Computed values

Calculations on ordered Mg0.5Zn0.5Te (P3m1) (biaxial ε_∥ = +1.5%, (11-20) plane) with PBEsol yield a strain normal to the (11-20) plane of -1.282 %.
Calculations on ordered Sn0.1Si0.4Ge0.5 (R3m) (biaxial ε_∥ = +1%, (11-20) plane) with PBE yield a strain normal to the (11-20) plane of -0.507 %.
Calculations on ordered Sn0.2Ge0.8S0.2Te0.8 (R3m) (biaxial ε_∥ = +0.75%, (11-20) plane) with rev-vdW-DF2 yield a strain normal to the (11-20) plane of -0.376 %.
With r2SCAN+D3(BJ), we obtain for 1T-IrTe2 (biaxial ε_∥ = -1.5%, (11-20) plane) a strain normal to the (11-20) plane of 1.207 %.
With PBEsol, we obtain for Mg2CdZn3O6 (P3m1) (biaxial ε_∥ = -1.2%, (11-20) plane) a strain normal to the (11-20) plane of 1.044 %.
Calculations on NbCrCN (P3m1) (+2% biaxial strain in the (11-20) plane) with PBE yield a strain normal to the (11-20) plane of -1.249 %.
Calculations on LiNbO2 (P63/mmc) (biaxial ε_∥ = -0.5%, (11-20) plane) with PBEsol yield a strain normal to the (11-20) plane of 0.187 %.
Calculations on Ta3SnS6 (P63/mcm) (biaxial ε_∥ = -1%, (11-20) plane) with PBEsol yield a strain normal to the (11-20) plane of 0.414 %.
Calculations on LaB2 (P6/mmm) (-1.5% biaxial strain in the (11-20) plane) with PBEsol yield a strain normal to the (11-20) plane of 0.926 %.
With PBE, we obtain for BaSr2Ti2SnO9 (P3m1) (biaxial ε_∥ = +2%, (11-20) plane) a strain normal to the (11-20) plane of -1.102 %.
With PBE, we obtain for ZrNiAl (P-62m) (biaxial ε_∥ = +2%, (11-20) plane) a strain normal to the (11-20) plane of -1.860 %.
With PBE, we obtain for MgPbSSe (R3m) (biaxial ε_∥ = -0.8%, (11-20) plane) a strain normal to the (11-20) plane of 0.691 %.